Simulation summary

Formula, System, Method, Remark, Adsorption free energy in the harmonic approximation at 200 °C and 10 Pa [eV], Adsorption free energy in the harmonic approximation at 300 °C and 10 Pa [eV], Adsorption free energy in the harmonic approximation at 400 °C and 10 Pa [eV]
adsorbed Si2H6 on Ni–Si-terminated NiSi(010) (lattice constants ordered b < a < c), -, rev-vdW-DF2, this method missed its lab check on binding energies; an adsorbate has partly split, -0.23, 0.04, 0.31
AlClI2 on Al-terminated NiAl(100), -, r²SCAN+rVV10//rev-vdW-DF2, "the same calculation in rev-vdW-DF2 missed its lab check on binding energies; some starts fell apart, so it may be short-lived", -1.86, -1.59, -1.33
CH3CH(CH3)NH2 adsorbed on Al-terminated Ni2Al3(10-11), -, rev-vdW-DF2, this method missed its lab check on binding energies, -0.06, 0.20, 0.45
CHCCHCHCCH on Rh(100), -, rev-vdW-DF2, this method missed its lab check on binding energies, -5.07, -4.73, -4.39
adsorbed AlCp(N(CH3)2)2 on the Al–Ru-terminated (110) surface of RuAl, -, optB88-vdW//rev-vdW-DF2, "the same calculation in rev-vdW-DF2 missed its lab check on binding energies; an adsorbate's ring lies on the surface, and has nearly left its metal", -2.18, -1.80, -1.43
"MoBr3/MoSi2(10-11) (hexagonal phase, Si termination)", -, r²SCAN+rVV10//rev-vdW-DF2, "the same calculation in rev-vdW-DF2 missed its lab check on binding energies; the surface itself rearranges; some starts fell apart, so it may be short-lived", -2.45, -2.15, -1.85
cyclo[CH2CH2CH2CHCH] adsorbed on Ir(100), -, rev-vdW-DF2, this method missed its lab check on binding energies, -0.55, -0.27, 0.00
SiCl3F adsorbed on Si/Ti-terminated Ti5Si3(0001), -, r²SCAN+rVV10//rev-vdW-DF2, "the same calculation in rev-vdW-DF2 missed its lab check on binding energies; run without spin, with rev-vdW-DF2's change with spin added; the program warned about an electronic state", -1.13, -0.88, -0.63
cobalt acetylacetonate complex Co(acac)3 adsorbed on Co(0001), acac: acetylacetonate, rev-vdW-DF2, this method missed its lab check on binding energies, -1.03, -0.67, -0.31
AlH2(dmap) adsorbed on Al/Cu-terminated θ-CuAl2(101), dmap: 1-dimethylamino-2-propoxide, r²SCAN+rVV10//rev-vdW-DF2, the same calculation in rev-vdW-DF2 missed its lab check on binding energies; a bond is so stretched that an adsorbate may be little more than its pieces, -0.84, -0.55, -0.27
CH3F on the Hf/N-terminated (100) surface of HfN, -, r²SCAN+rVV10//rev-vdW-DF2, the same calculation in rev-vdW-DF2 missed its lab check on binding energies, 0.47, 0.68, 0.88
adsorbed CH3CH2CH3 on the Al-terminated ZrAl3(110) slab in the D0₂₃ structure, -, rev-vdW-DF2, this method missed its lab check on binding energies, 0.77, 0.98, 1.19